GFN1-xTB (tight binding) gives trigonal Ge6Si5C (No. 156) (under an applied pressure of 10 GPa) an average volume per atom of 19 Å3/atom.

PET-OMAD-S (machine-learned potential) predicts that monoclinic Al4Co (No. 12) (under an applied pressure of 10 GPa) has an average volume per atom of 13 Å3/atom.